First-principles data

Calculations on La5Ni2Cu5 in C2/m with r²SCAN yield a width of the spectral range with hyperbolic behavior of 0.00 eV, a CIELAB chroma C*ab of 4, a CIE L* of 79.5, a CIE a* of 0.00, a b* color value (+ yellow, − blue) of 4 and a minimum plasma energy over polarizations of 2.45 eV.
With r²SCAN, we obtain for ZrSnTe in P4/nmm a width of the spectral range with hyperbolic behavior of 0.40 eV, a CIELAB chroma C*ab of 1, a CIE L* of 75, a CIE a* of 1, a b* color value (+ yellow, − blue) of 0.0 and a minimum plasma energy over polarizations of 0.81 eV.
Calculations on Pd2InTe in P-6m2 with r²SCAN yield a width of the spectral range with hyperbolic behavior of 0.00 eV, a CIELAB chroma C*ab of 7.5, a CIE L* of 80, a CIE a* of -5, a b* color value (+ yellow, − blue) of 6 and a minimum plasma energy over polarizations of 4.10 eV.
Calculations on Hf2Ga in I4/mcm with r²SCAN yield a width of the spectral range with hyperbolic behavior of 0.00 eV, a CIELAB chroma C*ab of 7, a CIE L* of 70, a CIE a* of 5, a b* color value (+ yellow, − blue) of -5 and a minimum plasma energy over polarizations of 3.46 eV.
Calculations on ScNi2Al in Fm-3m with r2SCAN+rVV10 yield a width of the spectral range with hyperbolic behavior of 0.00 eV, a CIELAB chroma C*ab of 2, a CIE L* of 70, a CIE a* of -1, a b* color value (+ yellow, − blue) of 0.0 and a minimum plasma energy over polarizations of 5.42 eV.
Calculations on BaSc2O2 in I4/mmm with r2SCAN+rVV10 yield a width of the spectral range with hyperbolic behavior of 0.00 eV, a CIELAB chroma C*ab of 13, a CIE L* of 62, a CIE a* of 7, a b* color value (+ yellow, − blue) of 11 and a minimum plasma energy over polarizations of 1.70 eV.
With r2SCAN+D4, we obtain for laitakarite (Bi4Se3) a width of the spectral range with hyperbolic behavior of 0.00 eV, a CIELAB chroma C*ab of 7, a CIE L* of 76, a CIE a* of -1, a b* color value (+ yellow, − blue) of -7 and a flat-surface solar absorptance of 49 %.
With r²SCAN, we obtain for Zr2Fe3Si in P63/mmc a width of the spectral range with hyperbolic behavior of 0.00 eV, a CIELAB chroma C*ab of 3, a CIE L* of 80, a CIE a* of 1, a b* color value (+ yellow, − blue) of 2 and a minimum plasma energy over polarizations of 2.41 eV.
Calculations on TiIr3Al2 in P4/mmm with r²SCAN yield a width of the spectral range with hyperbolic behavior of 0.00 eV, a CIELAB chroma C*ab of 4, a CIE L* of 75, a CIE a* of 3, a b* color value (+ yellow, − blue) of 3 and a minimum plasma energy over polarizations of 5.21 eV.
With r²SCAN, we obtain for Fe5Co2 in R-3m a width of the spectral range with hyperbolic behavior of 0.00 eV, a CIELAB chroma C*ab of 1, a CIE L* of 77, a CIE a* of 1, a b* color value (+ yellow, − blue) of 1 and a minimum plasma energy over polarizations of 6.09 eV.
Calculations on MgIr7 in Fm-3m with r²SCAN yield a width of the spectral range with hyperbolic behavior of 0.00 eV, a CIELAB chroma C*ab of 0.0, a CIE L* of 89, a CIE a* of 0.00, a b* color value (+ yellow, − blue) of 0.0 and a minimum plasma energy over polarizations of 7.49 eV.
With r²SCAN, we obtain for U2Ga3Al in P63/mmc a width of the spectral range with hyperbolic behavior of 0.00 eV, a CIELAB chroma C*ab of 4, a CIE L* of 81, a CIE a* of -2, a b* color value (+ yellow, − blue) of 4 and a minimum plasma energy over polarizations of 2.27 eV.
With r²SCAN, we obtain for beta-V2N in P-31m a width of the spectral range with hyperbolic behavior of 0.00 eV, a CIELAB chroma C*ab of 3, a CIE L* of 81, a CIE a* of -1, a b* color value (+ yellow, − blue) of 3 and a minimum plasma energy over polarizations of 3.26 eV.
Calculations on Mg2IrSn in F-43m with r²SCAN yield a width of the spectral range with hyperbolic behavior of 0.00 eV, a CIELAB chroma C*ab of 3, a CIE L* of 69, a CIE a* of -3, a b* color value (+ yellow, − blue) of 0.0 and a minimum plasma energy over polarizations of 5.73 eV.
Calculations on Bi3AsSe2 in C2/c with r2SCAN+rVV10 yield a width of the spectral range with hyperbolic behavior of 0.00 eV, a CIELAB chroma C*ab of 2, a CIE L* of 89.4, a CIE a* of 0.00, a b* color value (+ yellow, − blue) of -2 and a minimum plasma energy over polarizations of 4.62 eV.
Calculations on TiTe5 in Cmcm with r²SCAN yield a width of the spectral range with hyperbolic behavior of 0.00 eV, a CIELAB chroma C*ab of 3, a CIE L* of 74, a CIE a* of 0.00, a b* color value (+ yellow, − blue) of 3 and a minimum plasma energy over polarizations of 0.36 eV.
Calculations on Mn2Pt5Zn in Pbam with r²SCAN yield a width of the spectral range with hyperbolic behavior of 0.00 eV, a CIELAB chroma C*ab of 2, a CIE L* of 81, a CIE a* of -1, a b* color value (+ yellow, − blue) of -1 and a minimum plasma energy over polarizations of 3.75 eV.
With r²SCAN, we obtain for Ti2TaSn in Cmcm a width of the spectral range with hyperbolic behavior of 0.00 eV, a CIELAB chroma C*ab of 4, a CIE L* of 76, a CIE a* of 0.00, a b* color value (+ yellow, − blue) of 4 and a minimum plasma energy over polarizations of 2.79 eV.
With r²SCAN, we obtain for BaRh6B4 in P6/mmm a width of the spectral range with hyperbolic behavior of 0.00 eV, a CIELAB chroma C*ab of 9, a CIE L* of 76, a CIE a* of 2, a b* color value (+ yellow, − blue) of 9 and a minimum plasma energy over polarizations of 3.49 eV.
With r²SCAN, we obtain for V2BC in Cmcm a width of the spectral range with hyperbolic behavior of 0.00 eV, a CIELAB chroma C*ab of 7, a CIE L* of 78, a CIE a* of 3, a b* color value (+ yellow, − blue) of 6 and a minimum plasma energy over polarizations of 4.00 eV.
Calculations on Pd6Te in R-3m with r²SCAN yield a width of the spectral range with hyperbolic behavior of 0.00 eV, a CIELAB chroma C*ab of 4, a CIE L* of 81, a CIE a* of 2, a b* color value (+ yellow, − blue) of 4 and a minimum plasma energy over polarizations of 3.91 eV.
Calculations on Sc12Ni6Bi in Im-3 with r²SCAN yield a width of the spectral range with hyperbolic behavior of 0.00 eV, a CIELAB chroma C*ab of 4, a CIE L* of 78, a CIE a* of -2, a b* color value (+ yellow, − blue) of 4 and a minimum plasma energy over polarizations of 1.73 eV.
Calculations on BaPd4Ga6 in P-6m2 with r²SCAN yield a width of the spectral range with hyperbolic behavior of 0.00 eV, a CIELAB chroma C*ab of 12, a CIE L* of 86, a CIE a* of -1, a b* color value (+ yellow, − blue) of 12 and a minimum plasma energy over polarizations of 4.00 eV.
Calculations on Hf6C5 in C2/m with r2SCAN+rVV10 yield a width of the spectral range with hyperbolic behavior of 0.00 eV, a CIELAB chroma C*ab of 1, a CIE L* of 72, a CIE a* of -1, a b* color value (+ yellow, − blue) of 0.0 and a minimum plasma energy over polarizations of 3.44 eV.
Calculations on BaMgIn3 in I-4m2 with r²SCAN yield a width of the spectral range with hyperbolic behavior of 0.00 eV, a CIELAB chroma C*ab of 2, a CIE L* of 80, a CIE a* of 1, a b* color value (+ yellow, − blue) of -2 and a minimum plasma energy over polarizations of 2.86 eV.
Calculations on Ta8CN7 in Fm-3m with r²SCAN yield a width of the spectral range with hyperbolic behavior of 0.00 eV, a CIELAB chroma C*ab of 2, a CIE L* of 94, a CIE a* of 1, a b* color value (+ yellow, − blue) of 1 and a minimum plasma energy over polarizations of 7.89 eV.
With r²SCAN, we obtain for MgAl2Si2 in P-3m1 a width of the spectral range with hyperbolic behavior of 0.00 eV, a CIELAB chroma C*ab of 7, a CIE L* of 79, a CIE a* of -3, a b* color value (+ yellow, − blue) of -6 and a minimum plasma energy over polarizations of 1.95 eV.
With r²SCAN, we obtain for Hf2Ti3C4 in C2/m a width of the spectral range with hyperbolic behavior of 0.00 eV, a CIELAB chroma C*ab of 1, a CIE L* of 72, a CIE a* of 0.00, a b* color value (+ yellow, − blue) of -1 and a minimum plasma energy over polarizations of 2.47 eV.
With r²SCAN, we obtain for TmTaGe in P4/nmm a width of the spectral range with hyperbolic behavior of 0.00 eV, a CIELAB chroma C*ab of 3, a CIE L* of 74.4, a CIE a* of 3, a b* color value (+ yellow, − blue) of 0.0 and a minimum plasma energy over polarizations of 2.29 eV.
With r²SCAN, we obtain for HfSiS in P4/nmm a width of the spectral range with hyperbolic behavior of 0.36 eV, a CIELAB chroma C*ab of 2, a CIE L* of 71.3, a CIE a* of 0.00, a b* color value (+ yellow, − blue) of 2 and a minimum plasma energy over polarizations of 1.23 eV.
Calculations on Cs5Bi2 in Ibam with r²SCAN yield a width of the spectral range with hyperbolic behavior of 0.00 eV, a CIELAB chroma C*ab of 8, a CIE L* of 62, a CIE a* of -4, a b* color value (+ yellow, − blue) of -7 and a minimum plasma energy over polarizations of 0.50 eV.
With r²SCAN, we obtain for ScHf6N in C2/c a width of the spectral range with hyperbolic behavior of 0.00 eV, a CIELAB chroma C*ab of 2, a CIE L* of 77, a CIE a* of 1, a b* color value (+ yellow, − blue) of -2 and a minimum plasma energy over polarizations of 1.65 eV.